decomposition of adsorbed SiH3Cl to adsorbed SiH3 and adsorbed Cl on silicon-terminated tetragonal MoSi2(112) with 8.1 preadsorbed chlorine atoms per square nanometer, cell cross-section 1.24 nm^2; harmonic transition-state theory on rev-vdW-DF2 (remark: this method missed its lab check on clean surfaces' barriers; the surface itself rearranges; the layer has a lower arrangement that the search missed; may include a further rebuilding of the surface); decadic logarithm of the forward rate coefficient in s⁻¹ at 200 °C: -13.9; decadic logarithm of the forward rate coefficient in s⁻¹ at 300 °C: -9.5; decadic logarithm of the forward rate coefficient in s⁻¹ at 400 °C: -6.3
elementary step CH3CO* + * → CH3* + CO* on Ir(100); harmonic transition-state theory on RPBE//rev-vdW-DF2; decadic logarithm of the forward rate coefficient in s⁻¹ at 200 °C: -0.6; decadic logarithm of the forward rate coefficient in s⁻¹ at 300 °C: 1.8; decadic logarithm of the forward rate coefficient in s⁻¹ at 400 °C: 3.5; log10(k_rev/s⁻¹) at 300 °C, per site at unit coverages: -5.9
C2H5* + O* → CH3CH* + OH* step on the (100) surface of Rh; harmonic transition-state theory on optB88-vdW//rev-vdW-DF2 (remark: the same calculation in rev-vdW-DF2 missed its lab check on barriers); log10 k_fwd (s⁻¹ per site, unit coverages) at 200 °C: 4.0; log10 k_fwd (s⁻¹ per site, unit coverages) at 300 °C: 5.4; log10 k_fwd (s⁻¹ per site, unit coverages) at 400 °C: 6.4; log10(k_rev/s⁻¹) at 300 °C, per site at unit coverages: 3.3
Br loss from SiH2Br* to give SiH2* and Br* on the Si-terminated (210) facet of HfSi (axis convention b < c < a); harmonic transition-state theory on rev-vdW-DF2 (remark: this method missed its lab check on barriers); decadic logarithm of the forward rate coefficient in s⁻¹ at 200 °C: 8.7; decadic logarithm of the forward rate coefficient in s⁻¹ at 300 °C: 9.4; decadic logarithm of the forward rate coefficient in s⁻¹ at 400 °C: 9.9; log10(k_rev/s⁻¹) at 300 °C, per site at unit coverages: 6.5
dissociation of adsorbed TaI5 into TaI4* and I* on Si-terminated TaSi2(10-12) bearing 3.9 N(CH3)2 per nm², cell cross-section 1.53 nm^2; harmonic transition-state theory on optB88-vdW//rev-vdW-DF2 (remark: the same calculation in rev-vdW-DF2 missed its lab check on clean surfaces' barriers; an adsorbed state may be short-lived; it may split as it lands; the surface itself rearranges; may be too fast, as any rise to the separated fragments isn't counted); decadic logarithm of the forward rate coefficient in s⁻¹ at 200 °C: 7.3; decadic logarithm of the forward rate coefficient in s⁻¹ at 300 °C: 8.3; decadic logarithm of the forward rate coefficient in s⁻¹ at 400 °C: 8.9
WCl6* → WCl5* + Cl* on the Si-terminated tetragonal WSi2(112) surface with 3.2 N(CH3)2/nm² preadsorbed, cell cross-section 1.24 nm^2; harmonic transition-state theory on RPBE//rev-vdW-DF2 (remark: it may split as it lands; may be too fast, as any rise to the separated fragments isn't counted); decadic logarithm of the forward rate coefficient in s⁻¹ at 200 °C: 12.9; decadic logarithm of the forward rate coefficient in s⁻¹ at 300 °C: 12.8; decadic logarithm of the forward rate coefficient in s⁻¹ at 400 °C: 12.7
the reaction Al(CH3)3* → Al(CH3)2* + CH3* on Al-terminated RuAl(100) precovered with 1.2 (EtCp) per nm², 1.61 nm² cell; harmonic transition-state theory on rev-vdW-DF2 (remark: this method missed its lab check on clean surfaces' barriers; the barrier may be too high, as the path starts above the reactants' lowest state; the saddle has no imaginary mode on a rigid slab; the layer rearranges into a higher form than its reference, and a lower one may exist; the search may have missed a lower arrangement of the layer; may be too fast, as any rise to the separated fragments isn't counted); decadic logarithm of the forward rate coefficient in s⁻¹ at 200 °C: 7.4; decadic logarithm of the forward rate coefficient in s⁻¹ at 300 °C: 8.4; decadic logarithm of the forward rate coefficient in s⁻¹ at 400 °C: 9.0; decadic logarithm of the reactive sticking coefficient at 300 °C in the absence of blocking by the layer: 0.0
loss of one N(CH3)2 ligand from adsorbed Al(N(CH3)2)3 to give adsorbed Al(N(CH3)2)2 and adsorbed N(CH3)2 on Al/Ni-terminated NiAl(110) carrying 8.5 CO per nm², cell cross-section 1.64 nm^2; harmonic transition-state theory on r²SCAN+rVV10//rev-vdW-DF2 (remark: the same calculation in rev-vdW-DF2 missed its lab check on clean surfaces' barriers; the surface itself rearranges; may be too fast, as any rise to the separated fragments isn't counted); decadic logarithm of the forward rate coefficient in s⁻¹ at 200 °C: -1.1; decadic logarithm of the forward rate coefficient in s⁻¹ at 300 °C: 0.9; decadic logarithm of the forward rate coefficient in s⁻¹ at 400 °C: 2.2
reaction SiH2Cl2* → SiHCl2* + H* on Ru/Si-terminated CsCl-type RuSi(110) precovered with 12.3 O per nm², cell cross-section 0.97 nm^2; harmonic transition-state theory on RPBE//rev-vdW-DF2 (remark: the surface itself rearranges; it may split as it lands; the layer has a lower arrangement that the search missed; the search may have missed a lower arrangement of the layer; may include a further rebuilding of the surface; no saddle, and the path may rise further; the reactant is unbound in this method, so this means little); decadic logarithm of the forward rate coefficient in s⁻¹ at 200 °C: 2.7; decadic logarithm of the forward rate coefficient in s⁻¹ at 300 °C: 4.3; decadic logarithm of the forward rate coefficient in s⁻¹ at 400 °C: 5.3
dissociation of adsorbed AlCl3 into AlCl2* and Cl* on Al-terminated Al3Ta(110) bearing 8.6 CH3 per nm², cell cross-section 1.4 nm^2; harmonic transition-state theory on optB88-vdW//rev-vdW-DF2 (remark: the same calculation in rev-vdW-DF2 missed its lab check on clean surfaces' barriers; an adsorbed state may be short-lived; the layer has a lower arrangement that the search missed; no saddle was found on the path; may be too fast, as any rise to the separated fragments isn't counted); decadic logarithm of the forward rate coefficient in s⁻¹ at 200 °C: -10.7; decadic logarithm of the forward rate coefficient in s⁻¹ at 300 °C: -6.7; decadic logarithm of the forward rate coefficient in s⁻¹ at 400 °C: -3.9
CH3CH2OH(ads) → CH3CH2O(ads) + H(ads) on Ru(0001) at a CH2CHCHCH2 precoverage of 2.0 nm⁻², cell cross-section 1.02 nm^2; harmonic transition-state theory on RPBE//rev-vdW-DF2 (remark: the reactant is unbound in this method, so this means little); decadic logarithm of the forward rate coefficient in s⁻¹ at 200 °C: 7.7; decadic logarithm of the forward rate coefficient in s⁻¹ at 300 °C: 8.6; decadic logarithm of the forward rate coefficient in s⁻¹ at 400 °C: 9.3
surface reaction Co(CH2CHCH2)(CO)3(a) → Co(CO)3(a) + CH2CHCH2(a) on Si-terminated CoSi2(111) with I preadsorbed at 6.1 atoms nm⁻², cell cross-section 1.49 nm^2; harmonic transition-state theory on RPBE//rev-vdW-DF2 (remark: the barrier may be far too high, as the path may not begin at the reactant's lowest pose; the layer rearranges into a higher form than its reference, and a lower one may exist; the search may have missed a lower arrangement of the layer; a lower path may have been missed; may be too fast, as any rise to the separated fragments isn't counted; the reactant is unbound in this method, so this means little); decadic logarithm of the forward rate coefficient in s⁻¹ at 200 °C: -23.9; decadic logarithm of the forward rate coefficient in s⁻¹ at 300 °C: -17.7; decadic logarithm of the forward rate coefficient in s⁻¹ at 400 °C: -13.4
Hf(NH2)Br2(ads) → Hf(NH)Br2(ads) + H(ads) on HfN(100) with mixed Hf/N termination; harmonic transition-state theory on RPBE//rev-vdW-DF2 (remark: the barrier may be too low, as DFT didn't follow the whole path); decadic logarithm of the forward rate coefficient in s⁻¹ at 200 °C: 7.1; decadic logarithm of the forward rate coefficient in s⁻¹ at 300 °C: 8.1; decadic logarithm of the forward rate coefficient in s⁻¹ at 400 °C: 8.9; log10(k_rev/s⁻¹) at 300 °C, per site at unit coverages: 2.4
reaction N2H4* → 2 NH2* on Mo(321) precovered with 1.2 PhEt per nm², 1.67 nm² cell, PhEt: ethylbenzene; harmonic transition-state theory on rev-vdW-DF2 (remark: this method missed its lab check on clean surfaces' barriers); decadic logarithm of the forward rate coefficient in s⁻¹ at 200 °C: 12.5; decadic logarithm of the forward rate coefficient in s⁻¹ at 300 °C: 12.7; decadic logarithm of the forward rate coefficient in s⁻¹ at 400 °C: 12.8; log10(k_rev/s⁻¹) at 300 °C, per site at unit coverages: -19.4
surface reaction Ti(CH3)Cl3* + H* → Ti(CH3)Cl2* + HCl* on an Si/Ti-terminated C54-TiSi2(131) slab in the a < b < c axis setting; harmonic transition-state theory on rev-vdW-DF2 (remark: this method missed its lab check on barriers; the path's real top is probably higher; probably too high; only an estimate, as no saddle converged; a reactant or product has no intact minimum); log10 k_fwd (s⁻¹ per site, unit coverages) at 200 °C: -8.6; log10 k_fwd (s⁻¹ per site, unit coverages) at 300 °C: -4.5; log10 k_fwd (s⁻¹ per site, unit coverages) at 400 °C: -1.6
reaction Al(dmap)I* → Al(dmap)* + I* on Al/Cu-terminated θ-CuAl2(101), dmap: 1-dimethylamino-2-propoxide; harmonic transition-state theory on r²SCAN+rVV10//rev-vdW-DF2 (remark: the same calculation in rev-vdW-DF2 missed its lab check on barriers); decadic logarithm of the forward rate coefficient in s⁻¹ at 200 °C: 9.1; decadic logarithm of the forward rate coefficient in s⁻¹ at 300 °C: 9.7; decadic logarithm of the forward rate coefficient in s⁻¹ at 400 °C: 10.2; log10(k_rev/s⁻¹) at 300 °C, per site at unit coverages: 8.7
CH3CH2CHC(ads) → CH3CHCHC(ads) + H(ads) on the Pt(111) surface; harmonic transition-state theory on optB88-vdW//rev-vdW-DF2 (remark: the same calculation in rev-vdW-DF2 missed its lab check on barriers); decadic logarithm of the forward rate coefficient in s⁻¹ at 200 °C: 5.7; decadic logarithm of the forward rate coefficient in s⁻¹ at 300 °C: 7.1; decadic logarithm of the forward rate coefficient in s⁻¹ at 400 °C: 8.0; log10(k_rev/s⁻¹) at 300 °C, per site at unit coverages: 7.9
cleavage of iodine from surface-bound MoO2I2, with MoO2I and I both staying adsorbed, on Mo5Si3(110) terminated by silicon; harmonic transition-state theory on rev-vdW-DF2 (remark: this method missed its lab check on barriers; close to its periodic image, so may depend on the cell's size; it probably has a faster way to split; no saddle, as the path falls straight to the products); decadic logarithm of the forward rate coefficient in s⁻¹ at 200 °C: 9.8; decadic logarithm of the forward rate coefficient in s⁻¹ at 300 °C: 10.2; decadic logarithm of the forward rate coefficient in s⁻¹ at 400 °C: 10.4; log10(k_rev/s⁻¹) at 300 °C, per site at unit coverages: 3.7; log10 of the reaction probability per incident gas molecule at 300 °C: 0.0
reaction Ti(CH3)2Cp2* + H* → Ti(CH3)Cp2* + CH4* on Si-terminated TiSi(210) (axes b < c < a); harmonic transition-state theory on optB88-vdW//rev-vdW-DF2 (remark: the same calculation in rev-vdW-DF2 missed its lab check on barriers); log10 k_fwd (s⁻¹ per site, unit coverages) at 200 °C: 2.6; log10 k_fwd (s⁻¹ per site, unit coverages) at 300 °C: 4.5; log10 k_fwd (s⁻¹ per site, unit coverages) at 400 °C: 5.9; log10(k_rev/s⁻¹) at 300 °C, per site at unit coverages: -3.1
reaction Cu(CH3)* → Cu* + CH3* on Al/Cu-terminated η2-CuAl(001) (axes b < c < a); harmonic transition-state theory on RPBE//rev-vdW-DF2; decadic logarithm of the forward rate coefficient in s⁻¹ at 200 °C: 6.8; decadic logarithm of the forward rate coefficient in s⁻¹ at 300 °C: 7.9; decadic logarithm of the forward rate coefficient in s⁻¹ at 400 °C: 8.7; log10(k_rev/s⁻¹) at 300 °C, per site at unit coverages: 7.8
the reaction SiHCl3* → SiCl3* + H* on Ni/Si-terminated NiSi(111) precovered with 7.8 Ni per nm², 1.16 nm² cell; harmonic transition-state theory on rev-vdW-DF2 (remark: this method missed its lab check on clean surfaces' barriers; an adsorbed state may be short-lived; it may split as it lands; no saddle, as the path falls straight to the products; may be too fast, as any rise to the separated fragments isn't counted); decadic logarithm of the forward rate coefficient in s⁻¹ at 200 °C: 11.4; decadic logarithm of the forward rate coefficient in s⁻¹ at 300 °C: 11.6; decadic logarithm of the forward rate coefficient in s⁻¹ at 400 °C: 11.7
reaction Sc(CH3C(O)CHC(CH2)O)(acac)2* → Sc(acac)2* + CH3C(O)CHC(CH2)O* on Sc/Si-terminated ScSi(010) (axes c < a < b), acac: acetylacetonate; harmonic transition-state theory on rev-vdW-DF2 (remark: this method missed its lab check on barriers; the saddle has no imaginary mode on a rigid slab); decadic logarithm of the forward rate coefficient in s⁻¹ at 200 °C: 4.4; decadic logarithm of the forward rate coefficient in s⁻¹ at 300 °C: 5.9; decadic logarithm of the forward rate coefficient in s⁻¹ at 400 °C: 6.9; log10(k_rev/s⁻¹) at 300 °C, per site at unit coverages: -2.1
the reaction Si(CH3)3(OC(CH3)(CHC(CH3)(O)))* → acac* + Si(CH3)3* on Co(0001), acac: acetylacetonate; harmonic transition-state theory on rev-vdW-DF2 (remark: this method missed its lab check on barriers); decadic logarithm of the forward rate coefficient in s⁻¹ at 200 °C: 0.6; decadic logarithm of the forward rate coefficient in s⁻¹ at 300 °C: 2.6; decadic logarithm of the forward rate coefficient in s⁻¹ at 400 °C: 4.0; log10(k_rev/s⁻¹) at 300 °C, per site at unit coverages: 2.4; log10 of the reaction probability per incident gas molecule at 300 °C: -1.3
reaction AlCpI* → AlI* + (Cp)* on Al/Ir-terminated IrAl(110); harmonic transition-state theory on rev-vdW-DF2 (remark: this method missed its lab check on barriers; an adsorbate's ring lies on the surface, and has nearly left its metal; DFT didn't follow the whole path); decadic logarithm of the forward rate coefficient in s⁻¹ at 200 °C: 4.9; decadic logarithm of the forward rate coefficient in s⁻¹ at 300 °C: 6.6; decadic logarithm of the forward rate coefficient in s⁻¹ at 400 °C: 7.8
dissociation of adsorbed CH3CHCH2 into CH2CHCH2* and H* on Ni-terminated δ-Ni2Si(100) (lattice parameters b < a < c) bearing 13.4 Si atoms per nm², cell cross-section 1.05 nm^2; harmonic transition-state theory on r²SCAN+rVV10//rev-vdW-DF2 (remark: the same calculation in rev-vdW-DF2 missed its lab check on clean surfaces' barriers; the surface itself rearranges; the barrier may be too high, as the path starts above the reactants' lowest state); decadic logarithm of the forward rate coefficient in s⁻¹ at 200 °C: -0.2; decadic logarithm of the forward rate coefficient in s⁻¹ at 300 °C: 2.2; decadic logarithm of the forward rate coefficient in s⁻¹ at 400 °C: 3.9; log10(k_rev/s⁻¹) at 300 °C, per site at unit coverages: -1.3
reaction ScCp2Cl* → Sc(cyclo[CCHCHCHCH])CpCl* + H* on Al/Sc-terminated Al3Sc(111) precovered with 15.3 Al per nm², cell cross-section 2.03 nm^2; harmonic transition-state theory on optB88-vdW//rev-vdW-DF2 (remark: the same calculation in rev-vdW-DF2 missed its lab check on clean surfaces' barriers; the surface itself rearranges; the layer rearranges into a higher form than its reference, and a lower one may exist; may be too fast, as any rise to the separated fragments isn't counted); decadic logarithm of the forward rate coefficient in s⁻¹ at 200 °C: -2.2; decadic logarithm of the forward rate coefficient in s⁻¹ at 300 °C: 0.4; decadic logarithm of the forward rate coefficient in s⁻¹ at 400 °C: 2.2
the reaction ZrCl4* + Al* → ZrCl3* + AlCl* on Al-terminated D023-ZrAl3(110); harmonic transition-state theory on optB88-vdW//rev-vdW-DF2 (remark: the same calculation in rev-vdW-DF2 missed its lab check on barriers; the saddle is only one stage's, and another may be higher; the barrier may be too low, as DFT didn't follow the whole path; DFT didn't follow the whole path); log10 k_fwd (s⁻¹ per site, unit coverages) at 200 °C: 1.4; log10 k_fwd (s⁻¹ per site, unit coverages) at 300 °C: 3.4; log10 k_fwd (s⁻¹ per site, unit coverages) at 400 °C: 4.8; log10(k_rev/s⁻¹) at 300 °C, per site at unit coverages: 9.4
Si3H8* → SiH3SiH2SiH2* + H* step on a CoSi(100) slab with Co/Si termination and 2.6 acac per nm² already adsorbed, 1.56 nm² cell, acac: acetylacetonate; harmonic transition-state theory on r²SCAN+rVV10//rev-vdW-DF2 (remark: the same calculation in rev-vdW-DF2 missed its lab check on clean surfaces' barriers; an adsorbate has partly split; it may split as it lands; the slab's lower magnetic state isn't used); decadic logarithm of the forward rate coefficient in s⁻¹ at 200 °C: 5.4; decadic logarithm of the forward rate coefficient in s⁻¹ at 300 °C: 6.9; decadic logarithm of the forward rate coefficient in s⁻¹ at 400 °C: 7.9
the reaction TaCp(CO)2* → TaCp(CO)* + CO* on N-terminated ε-TaN(10-11); harmonic transition-state theory on rev-vdW-DF2 (remark: this method missed its lab check on barriers; a pose with a barely broken bond is lower); decadic logarithm of the forward rate coefficient in s⁻¹ at 200 °C: 12.3; decadic logarithm of the forward rate coefficient in s⁻¹ at 300 °C: 12.4; decadic logarithm of the forward rate coefficient in s⁻¹ at 400 °C: 12.4
loss of CH3CH(CH3)O from surface-bound TiO(CH3CH(CH3)O), giving TiO* + CH3CH(CH3)O*, on N/Ti-terminated TiN(100); harmonic transition-state theory on RPBE//rev-vdW-DF2; decadic logarithm of the forward rate coefficient in s⁻¹ at 200 °C: -6.6; decadic logarithm of the forward rate coefficient in s⁻¹ at 300 °C: -3.2; decadic logarithm of the forward rate coefficient in s⁻¹ at 400 °C: -0.8; log10(k_rev/s⁻¹) at 300 °C, per site at unit coverages: 7.7
reaction Ni(Me-amd)2* → Ni(Me-amd)* + Me-amd* on Ni(111), Me-amd: N,N'-dimethylacetamidinate; harmonic transition-state theory on rev-vdW-DF2 (remark: this method missed its lab check on barriers; the barrier may be too low, as DFT didn't follow the whole path); decadic logarithm of the forward rate coefficient in s⁻¹ at 200 °C: 5.5; decadic logarithm of the forward rate coefficient in s⁻¹ at 300 °C: 7.3; decadic logarithm of the forward rate coefficient in s⁻¹ at 400 °C: 8.5; log10(k_rev/s⁻¹) at 300 °C, per site at unit coverages: 6.8; log10 of the reaction probability per incident gas molecule at 300 °C: 0.0